formula & case & theory & remark & result \\
\hline
a-InZnOx (In:Zn = 71:29) & - & r2SCAN+rVV10 & a learned potential made the glass & Cahill-Pohl lower limit to the thermal conductivity at 300 K 0.88 W/mK; Cahill minimum lattice thermal conductivity κ_min at high temperature 0.98 W/mK; speed of sound (longitudinal) 4.95 km s⁻¹; vT 2.42 km s⁻¹ \\
amorphous Sb38Ge27S35 & - & r2SCAN+rVV10 & a learned potential made the glass; this method failed its lab check; its conductivities tend to be low & thermal conductivity at 300 K from Allen-Feldman theory 0.167 W/mK; thermal diffusivity α at 300 K 0.117 mm²/s \\
a-O-La-Si (18.2 at.% La and 18.2 at.% Si, balance O) & antisite Si on the O site (Si_O), mean over sites & HSE06 & this method failed its lab check; a learned potential made the glass & (1+/2+) thermodynamic transition level above the valence band edge 4.08 eV; (1+/2+) thermodynamic transition level below the conduction band edge 1.75 eV; (0/1+) thermodynamic transition level above the valence band edge 3.45 eV; (0/1+) thermodynamic transition level below the conduction band edge 2.39 eV; (1-/0) thermodynamic transition level above the valence band edge 4.83 eV; (1-/0) thermodynamic transition level below the conduction band edge 1.01 eV \\
a-SnZnOx (Sn:Zn = 63:37) & - & r2SCAN+rVV10 & a learned potential made the glass & mass per unit volume 6.30 g cm⁻³ \\